First-principles data

| Compound | Method | Remark | Thermochemical threshold at 0 K [eV] |
|---|---|---|---|
| the gas-phase dissociative electron attachment e⁻ + Ru(allyl)Br(CO)3 → RuBr(CO)3⁻ + allyl | r2SCAN-D4//ωB97X-D3(BJ) | not checked against measurements | -0.56 |
| gas-phase reaction e + TeO₂Cl → TeO₂ + Cl⁺ + 2e | CCSD(T)//ωB97X-D3(BJ) | not checked against measurements | 13.86 |
| gas-phase reaction e + BClI → BCl + I⁺ + 2e | r2SCAN-D4//ωB97X-D3(BJ) | not checked against measurements | 12.71 |
| gas-phase ion-pair formation e⁻ + AlCpMe2 → AlMe2⁺ + Cp⁻ + e⁻ | PBE0-D3(BJ)//ωB97X-D3(BJ) | not checked against measurements | 7.78 |
| reaction In(SiCl₃)Cl₂(g) + e⁻ → InCl₂⁺(g) + SiCl₃(g) + 2e⁻ | ωB97M-V//ωB97X-D3(BJ) | not checked against measurements | 10.66 |
| gas-phase ion-pair formation e⁻ + Ta(NtBu)(NH2) → Ta(NtBu)⁺ + NH2⁻ + e⁻ | B2GP-PLYP-D3(BJ)//ωB97X-D3(BJ) | not checked against measurements; spin-contaminated; a ground state's spin is unsure | 10.15 |
| the gas-phase dissociative ionization e⁻ + AlMe2(nBu) → AlMe(nBu)⁺ + CH3 + 2 e⁻ | PBE0-D3(BJ)//ωB97X-D3(BJ) | not checked against measurements | 9.05 |
| the gas-phase dissociative ionization e⁻ + SiCl(OMe)3 → SiCl(OMe)2 + OCH3⁺ (rearranged) + 2 e⁻ | PBE0-D3(BJ)//ωB97X-D3(BJ) | not checked against measurements | 12.30 |